V2Si (Pnma) was studied in r2SCAN meta-GGA, where its largest atomic moment equals 0.73 μB, its magnetisation equals 0.00 T, its size of the spin polarisation at Fermi level equals 0.00 % and its lead of parallel spins over the best other order equals -5 meV per magnetic atom.
Cu2ZnBr4 (P-42m) was studied in HSE06 hybrid DFT, where its highest vibration at Γ, without the longitudinal shift, in HSE06 equals 202 cm⁻¹, its strength of the strongest infrared line in HSE06 equals 151 km/mol per formula unit, its strength per volume of all the infrared lines in HSE06 equals 2.72 km/mol per Å³, its share of the strongest infrared line in the strength of all, in HSE06 equals 30 % and its frequency of the strongest infrared line in HSE06 equals 202 cm⁻¹.
Within r2SCAN+rVV10, ZrMo2O8 (C2/c) is found to have a bulk modulus of 106 GPa. As measured, ZrMo2O8 (α, P-31c) has a bulk modulus of 17 GPa.
Sc3Zr3N4 (C2/m) was studied in r2SCAN meta-GGA, where its volume equals 14.3 Å³/atom.
Within r2SCAN+rVV10, AuIrTe4 (P2/m) is found to have an energy of formation of -0.24 eV/atom.
RbNaO (P4/nmm) was studied in r2SCAN+rVV10, where its volume equals 17.4 Å³/atom.
Within a photodiode's simulation (drift-diffusion, with HSE06's gap and AMSET on r2SCAN's bands), AgCd2GaS4 (Pmn21) (wavelength: 502, thickness: 500, diameter: 20, bias: 1.2, gap: HSE06, bands: semilocal) is found to have a photodiode bandwidth of 16.24 GHz, a quantum efficiency at 502 nm of 82 %, a bandwidth-efficiency product of 13.24 GHz and a saturation current density of 4197.3 A/cm².
The (001) surface of Fe4Ni5 (I4/mmm) was studied in r2SCAN meta-GGA, where its surface energy equals 2.40 J/m2.
Bi4O7 (P-1) was studied in AMSET (on r2SCAN's bands), where its mobility of electrons in the photodiode equals 9.2 cm²/(V s) and its mobility of holes in the photodiode equals 2.1 cm²/(V s).
Within r2SCANh, InGaO3 II is found to have a calculated least direct gap of 3.39 eV, a calculated band gap with spin-orbit coupling of 3.16 eV, a density of 6.78 g/cm³ and an energy above competing phases of -2 meV/atom. When InGaO3 (β-Ga2O3 type, C2/m) is measured, the band gap is 3.3 eV (approximate).
Within r2SCAN+rVV10, TaNi4P2 (P42/mnm) is found to have a width of the hyperbolic range of photon energy of 0.00 eV, a chroma C* of 4, a lightness L* of 74, a redness a* of 1, a yellowness b* of 4 and a least plasma energy over polarisations of 2.72 eV.
Within HSE06 with spin-orbit coupling where it matters, over all directions, Si2BP (R3m) is found to have a mean electron mass of 0.29 m_e.